According to PBE0-D3(BJ)//ωB97X-D3(BJ), the reaction of GeCl4 with SiH4 to form GeCl3SiH3 and HCl in the gas phase (remark: not checked against measurements) has an activation enthalpy at 298 K relative to the separated reactants on the singlet surface of 214.3 kJ/mol.